Computed values

Crystal & Symmetry & System & Functional & Nearest-neighbor distance of Al at the dislocation core, charge state 0 [Å] & net atomic charge of Al at the dislocation core from Löwdin population analysis, charge state 0 [e] & Distance r from the core center, most stable site, charge state 0 [Å] & Excess Voronoi cell volume in the defect-free core at its preferred segregation site (charge state 0) [%] \\
\hline
indium monophosphide & F4̄3m, no. 216 & Al_In substitutional defect at a 90° Shockley partial with In core, Burgers vector 1/6⟨112⟩, line along ⟨110⟩, glide plane (111), core structure: glide set, with the double-period reconstruction, one defect per 16.7 Å of line & DFT-r2SCAN & 2.37 & 0.41 & 4.5 & -3.7 \\